{"formula": "CBr₃F₃Ge", "sg": "C2/m, monoclinic", "case": "at 3 GPa", "xc": "LDA", "computed smallest direct gap [eV]": 3.118}
{"formula": "Fe₇Ni", "sg": "Fm3̄m, cubic", "xc": "r2SCAN+rVV10", "remark": "not the ground state; doubtful: the average over energy may be far from the value at the Fermi level itself, and can even change the other way", "density of states within about 0.2 eV of the Fermi level [states/eV per atom]": 0.895}
{"formula": "BaScTe2F", "sg": "P4/mmm", "xc": "PET-MAD-S 1.6 (machine-learned potential)", "remark": "without LO-TO splitting", "highest zone-center phonon [cm⁻¹]": 260}
{"formula": "PtMn7", "sg": "P-6m2", "xc": "PBEsol", "bulk modulus [GPa]": 310}
{"formula": "MnFe₃Pd₃Ni", "sg": "Pmm2, orthorhombic", "case": "+0.8% biaxial strain in the (001) plane", "xc": "PBEsol", "computed band gap [eV]": 0.00}
{"formula": "TiSnS₂Se₂", "sg": "Cm, monoclinic", "case": "-2.4% uniaxial strain along [010], other dimensions held", "xc": "r2SCAN", "density of states within about 0.2 eV of the Fermi level [states/eV per atom]": 0.180}
{"formula": "CrGa", "sg": "I4̄m2, tetragonal", "xc": "TASK", "magnetic moment [μB per atom]": 0.00}
{"formula": "KU₂Te₆", "sg": "Immm, orthorhombic", "xc": "PBEsol", "volume [Å³ per atom]": 32.3}